{"formula": "stannite-type copper zinc germanium sulfide", "case": "substitutional cadmium impurity at the germanium site (Cd_Ge), 1/4 substitution", "measured": "undoped Cu2ZnGeS4 (stannite, I-42m): band gap 2.25 eV (300 K, direct)", "xc": "DD-RSH-CAM", "calculated widest gap near the Fermi level [eV]": 1.440, "calculated gap between filled and empty levels [eV]": 0.000}
{"formula": "TaPd7", "sg": "C2/m", "case": "neutral palladium vacancy defect (Vac_Pd) (next to 12 Pd), supercell of 32 atoms, under palladium-rich conditions", "xc": "r2SCAN+SOC", "remark": "doubtful: it includes the strain energy of another functional's geometry", "formation energy [eV]": 1.48}
{"formula": "Ga2AlAs2Sb", "sg": "Pm", "case": "neutral antimony-on-arsenic antisite defect (Sb_As) (site 3 of 4), supercell of 24 atoms", "xc": "PBE0", "calculated widest gap near the Fermi level [eV]": 1.683, "calculated gap between filled and empty levels [eV]": 1.683}
{"formula": "V4CuTe8", "sg": "F-43m", "case": "(001) face, film 16.1 angstroms in thickness", "xc": "HSE06", "remark": "doubtful: the cells may be in different spin or electronic states, so their differences needn't come from the stated change", "density of states within about 0.2 eV of the Fermi level [states/eV per atom]": 0.249, "spin polarisation near the Fermi level [%]": -37.65}